| formula | symmetry | case | functional | remark | result | measured |
|---|---|---|---|---|---|---|
| Ti3NbAl2C2 | P3m1 | (11-20) surface, 7.7 Å film | DFT-PBE | - | density of states N(E) averaged over approximately EF ± 0.2 eV 0.701 states/eV per atom | - |
| HfGeO4 | I41/a | V substituting for Hf, 1 in 4 | HSEsol | - | calculated energy separation between the highest filled and lowest empty states 2.852 eV; total spin moment per cell 1 Bohr magnetons; maximum local spin moment 1.058 Bohr magnetons | - |
| As₂Se₃ | C2/m | atomically thin sheet, 4L | PBE0@PBE | - | calculated Eg^dir 1.720 eV | bulk As2Se3 (phase not stated): smallest direct gap 2.2 eV (single crystal, optical absorption and photoconduction) |
| BaGa₂As₂ | P2₁/c | (010)-oriented surface, slab thickness = 10.1 Å | PET-MAD-S 1.6+D3(BJ) (machine-learned potential) | - | surface energy 1.01 J/m2 | - |
| ScGaN2 | P3m1 | (11-20) surface, 8.5 Å film | SCAN | - | electron affinity χ 2.47 eV | - |
| AgCrS2 | R3m | (11-20) surface, 6.9 Å film | DFT-PBE | - | ionization potential 4.84 eV | - |
| high-temperature tetragonal NbPO₅ | - | point defect V_{O}⁰ (next to 1 Nb), 28-atom simulation cell | DFT-PBEsol | doubtful | maximum local spin moment 0.522 Bohr magnetons | - |
| hexagonal NbSi₂ | - | - | DFT (r2SCAN) | - | density of states N(E) averaged over approximately EF ± 0.2 eV 0.327 states/eV per atom | - |